Calculated properties

| compound | case | functional | remark | result |
|---|---|---|---|---|
| fourth transition state in the aqueous cleavage of the Si-O bond of Si(OH)2F-OH by water (helped by H3PO4) | 3 further explicit waters, etchant at 1 mol/L, associative path; at this point: Si-O breaks | B3LYP-D4/C-PCM | - | Si–O distance to the leaving group 2.228 Å; modulus of the imaginary frequency ω$_{i}$ 139 cm-1 |
| Hf(NEtMe)4 adsorbed on Ge(100)-(2×1), with one Cl on each dimer atom | coverage 0.39 per nm², intact | r2SCAN+rVV10 | the gap nearly closes, so it's sensitive to the cell and method; at best metastable, as a reacted form is lower in r2SCAN+rVV10 | surface distortion energy 0.03 eV; adsorbate preparation energy 0.09 eV; interaction energy (E$_{int}$) of the distorted fragments, adsorbate and surface -0.82 eV; nonlocal vdW term of the adsorption energy -0.55 eV |